amorphous InGaZnO4 (cooled at 3 K/ps), Ga atom (with a share of the trapped electrons; neighbours O at 1.93, 2.03, 2.03 and 2.07 Å; nearest metal Ga at 2.60 Å; 1.21 Å from the defect) at an O vacancy with one H 3.7 Å away (charge -1; as H on metal; the missing O was bonded to 1 In, 1 Ga and 2 Zn; the metals nearest to the vacant site are Ga at 1.2 Å, Ga at 1.7 Å, Ga at 2.8 Å, Zn at 3.0 Å and In at 3.3 Å) | DFT-r2SCAN (remark: a learned potential made the glass; it may ionize in a larger cell; metals trap two of the electrons, and in HSE06 such forms are almost never as stable as charge +1) | number of s electrons gained within the atom's sphere on introducing the defect 0.08
amorphous 3:1:2 indium-gallium-zinc oxide, In atom (with a share of the trapped electrons; neighbours O at 2.20, 2.26, 2.28, 2.40 and 2.59 Å; nearest metal In at 2.90 Å; 2.02 Å from the defect) at an O vacancy (charge 0; the missing O was bonded to 4 In; nearest metals In at 2.0 Å, In at 2.1 Å, In at 2.2 Å, In at 2.6 Å and Ga at 3.5 Å) | DFT-r2SCAN (remark: a learned potential made the glass; includes a lasting rearrangement of the glass) | number of s electrons gained within the atom's sphere on introducing the defect 0.17
amorphous In-Ga oxide (In:Ga = 1:1), Ga atom (with a share of the trapped electrons; neighbours O at 1.93, 1.96 and 2.00 Å; nearest metal In at 2.80 Å; 1.57 Å from the defect) at an O vacancy (charge 0; the missing O was bonded to 3 In and 1 Ga; nearest metals Ga at 1.6 Å, In at 2.1 Å, In at 2.6 Å, In at 2.6 Å and Ga at 3.6 Å) | DFT-r2SCAN (remark: a learned potential made the glass) | number of s electrons gained within the atom's sphere on introducing the defect 0.15
amorphous In-Zn-O with In:Zn = 1:5, In atom (with a share of the trapped electrons; neighbours O at 2.13, 2.14 and 2.15 Å; nearest metal Zn at 2.50 Å; 3.14 Å from the defect) at interstitial H (charge -1; as a hydroxyl; nearest metals Zn at 2.5 Å, Zn at 2.6 Å, Zn at 2.6 Å, Zn at 2.7 Å and In at 2.7 Å) | DFT-r2SCAN (remark: a learned potential made the glass; it may ionize in a larger cell; metals trap two of the electrons, and in HSE06 such forms are almost never as stable as charge +1; includes a lasting rearrangement of the glass) | number of s electrons gained within the atom's sphere on introducing the defect 0.21
amorphous 1:4:1 indium-gallium-zinc oxide, In atom (with a share of the trapped electrons; neighbours O at 2.16, 2.20 and 2.28 Å; nearest metal Ga at 2.83 Å; 2.54 Å from the defect) at interstitial H (charge -1; as a hydroxyl; nearest metals Ga at 2.4 Å, Ga at 2.5 Å, In at 2.5 Å, Ga at 3.3 Å and Ga at 3.5 Å) | DFT-r2SCAN (remark: a learned potential made the glass; the structure isn't a minimum in HSE06; metals trap two of the electrons, and in HSE06 such forms are almost never as stable as charge +1; includes a lasting rearrangement of the glass) | number of s electrons gained within the atom's sphere on introducing the defect 0.28
amorphous In-Ga-O with In:Ga = 1:5, Ga atom (with a share of the trapped electrons; neighbours O at 1.88 and 1.92 Å; H at 1.84 Å; nearest metal In at 2.62 Å; 1.84 Å from the defect) at an O vacancy holding one H (charge -1; as H on metal; the missing O was bonded to 3 Ga; nearest metals Ga at 1.9 Å, Ga at 2.1 Å, Ga at 2.2 Å, Ga at 3.2 Å and Ga at 3.3 Å) | DFT-r2SCAN (remark: a learned potential made the glass; metals trap two of the electrons, and in HSE06 such forms are almost never as stable as charge +1) | number of s electrons gained within the atom's sphere on introducing the defect 0.17
amorphous 2:1:2 indium-gallium-zinc oxide, In atom (with a share of the trapped electrons; neighbours O at 2.16, 2.22 and 2.25 Å; H at 2.29 Å; nearest metal Zn at 2.95 Å; 1.82 Å from the defect) at an O vacancy holding one H (charge -1; as H on metal; the missing O was bonded to 3 In and 1 Zn; nearest metals In at 1.8 Å, In at 2.2 Å, Zn at 2.2 Å, In at 2.3 Å and Zn at 3.7 Å) | DFT-r2SCAN (remark: a learned potential made the glass; it may ionize in a larger cell; metals trap two of the electrons, and in HSE06 such forms are almost never as stable as charge +1) | number of s electrons gained within the atom's sphere on introducing the defect 0.19
amorphous In-Ga oxide (In:Ga = 1:2), Ga atom (with a share of the trapped electrons; neighbours O at 1.85, 1.92 and 2.00 Å; nearest metal Ga at 2.46 Å; 3.93 Å from the defect) at interstitial H (charge -1; as a hydroxyl; nearest metals In at 2.5 Å, In at 2.5 Å, Ga at 2.5 Å, Ga at 2.6 Å and In at 2.6 Å) | DFT-r2SCAN (remark: a learned potential made the glass; metals trap two of the electrons, and in HSE06 such forms are almost never as stable as charge +1) | number of s electrons gained within the atom's sphere on introducing the defect 0.14
amorphous Ga-Zn-O with Ga:Zn = 2:1, Ga atom (with a share of the trapped electrons; neighbours O at 1.90, 1.95 and 1.95 Å; nearest metal Ga at 2.50 Å; 1.09 Å from the defect) at an O vacancy with one H 3.0 Å away (charge -1; as H on metal; the missing O was bonded to 2 Ga and 2 Zn; the metals nearest to the vacant site are Ga at 1.1 Å, Ga at 1.7 Å, Zn at 2.5 Å, Ga at 3.2 Å and Zn at 3.4 Å) | DFT-r2SCAN (remark: a learned potential made the glass; metals trap two of the electrons; includes a lasting rearrangement of the glass) | number of s electrons gained within the atom's sphere on introducing the defect 0.16